DFT results

| Crystal | Symmetry | Functional | Result |
|---|---|---|---|
| Sr-Ca-Cu-Au compound SrCaCuAu | Amm2 | r2SCAN | field gradient Vzz (Sr) -1.98 ×10²¹ V/m²; field gradient's asymmetry (Sr) 0.95; quadrupole coupling size (Sr) 14.6 MHz; highest NQR line (Sr) 2.24 MHz; field gradient Vzz (Ca) -0.90 ×10²¹ V/m²; field gradient's asymmetry (Ca) 0.23 |
| NbCsOBr₄ | C2 | r2SCAN+rVV10 | field gradient Vzz (Cs) 7.16 ×10²¹ V/m²; field gradient's asymmetry (Cs) 0.76; quadrupole coupling size (Cs) 0.594 MHz; highest NQR line (Cs) 0.119 MHz; field gradient Vzz (Nb) -11.8 ×10²¹ V/m²; field gradient's asymmetry (Nb) 0.34 |
| VBa₂O₂F₅ | P1̄ | r2SCAN | field gradient Vzz (V) -6.25 ×10²¹ V/m²; field gradient's asymmetry (V) 0.27; quadrupole coupling size (V) 7.85 MHz; highest NQR line (V) 1.67 MHz |
| La₂Pt₄In₃Si (lanthanum platinum indium silicide) | P4̄m2 | r2SCAN | field gradient Vzz (La) 1.12 ×10²¹ V/m²; field gradient's asymmetry (La) 0.30; quadrupole coupling size (La) 5.60 MHz; highest NQR line (La) 1.19 MHz; field gradient Vzz (Si) -1.14 ×10²¹ V/m²; field gradient's asymmetry (Si) 0.00 |